## monoclinic Ni3Pd2CoFe2 [C2/m, #12]
PBE results
net spin moment: 1.3 Bohr magnetons per atom

## tetragonal Ni2Co5Fe9 [P4/mmm, #123], uniaxially strained by -2.4% along [100]
PBEsol results
DOS near EF (about ±0.4 eV): 0.945 states/eV per atom
spin polarization ratio near the Fermi energy: -60.01 %
maximum atom-resolved spin moment: 2.670 μB
strain energy Es: 2.454 meV per atom
applied uniaxial stress (σ > 0 for tension): -2.580 GPa

## hexagonal Co9Fe [P-6m2, #187]
PBE results
DOS near EF (about ±0.2 eV): 0.950 states/eV per atom
spin polarization ratio near the Fermi energy: -62.99 %
maximum atom-resolved spin moment: 2.388 μB

## monoclinic ordered Ge0.25Si0.75O2 [C2, #5], uniaxially strained by -0.8% along [010]
PBEsol results
electron band mass: 0.60 m₀

## tetragonal LuSi2TaO8 [I-4m2, #119]
MACE-MPA-0 (machine-learned potential) results
softest optical mode frequency at q = 0 (negative if unstable): 137.1 cm-1

## In5Al2As5Sb2 [R3m]
PET-OMat-S (machine-learned potential) results
formation energy per atom: -0.2 eV atom⁻¹

## tetragonal MgRbCsSe2 [P-4m2, #115]
PBEsol results
formation energy per atom: -0.8 eV atom⁻¹

## TlSe-type In0.5Ga0.5Se, (110)-plane biaxial strain: +1.5%
PBEsol results
mean atomic volume: 25 Å³/atom

## B2 CuTi
MACE-MPA-0 (machine-learned potential) results
polycrystalline shear modulus in the Voigt-Reuss-Hill approximation: 24.17 GPa
isotropic Young's modulus in the Voigt–Reuss–Hill (VRH) scheme: 67.69 GPa
single-crystal elastic constant C11: 115.1 GPa
single-crystal elastic constant C12: 112.6 GPa
single-crystal elastic constant C44: 74.54 GPa
experiment: CuTi (amorphous): Young's modulus = 98.6 GPa

## hexagonal Nb2TaTi3C6 [P-6m2, #187]
optB88-vdW results
remark: doubtful: it includes the strain energy of another functional's geometry
formation energy per atom: -0.1 eV atom⁻¹

## cubic ZrHfSrBaO6 [F-43m, #216], (001)-plane biaxial strain: -2%
r²SCAN results
strain energy Es: 15.32 meV per atom
half-trace of the in-plane stress tensor (compression negative): -8.705 GPa

## NbMo2 [I4/mmm]
AM05 results
DOS near EF (about ±0.2 eV): 0.478 states/eV per atom
average Fermi velocity: 7.662 10⁵ m/s

## tetragonal InTe, uniaxially strained by -1.5% along [110]
PBE results
remark: without LO-TO splitting
ω_max(Γ): 177 cm-1

## trigonal Sb4NI [P3m1, #156], at the lattice parameters of As4NI
LDA results
calculated bandgap: 0.0 eV

## trigonal TiNbTa2N4 [P3m1, #156], (0001)-plane biaxial strain: +1%
PBEsol results
DOS near EF (about ±0.4 eV): 0.318 states/eV per atom
strain energy Es: 4.716 meV per atom
half-trace of the in-plane stress tensor (compression negative): 7.188 GPa

## hexagonal MoReSe4 [P-6m2, #187]
rSCAN results
DOS near EF (about ±0.2 eV): 0.548 states/eV per atom